a Si DB (back bonds: 2 Ge, 1 O) near the HfO2/SiO2/Si0.75Ge0.25(001) interface (Si0.75Ge0.25 pseudomorphic to Si) (0.4 Å into the Si0.75Ge0.25 from interface 4, the lower (001) face of Si0.75Ge0.25 against SiO2, total charge 0, reaction: among the atoms of Si-H + HCl, a step that breaks Si-H, O-H and Hf-Cl and forms Si-Cl and H-H) was studied in HISS (remark: one path at one site in one model; a more direct path may be much lower; not checked against measurements), where its transition state (TS) energy with the non-interacting neutral passivated defect and HCl gas molecule as the reference equals 0.89 eV.